Simulation summary

PBE0 run on tetragonal MgCdHg2Se4 (I-42m), -1.6% axial strain in the [100] direction finished: volume = 28.4 Å³ per atom
DFT-PBEsol run on Ni7Al (I4/mmm), -0.75% biaxial strain in the (100) plane finished: volume = 10.6 Å³ per atom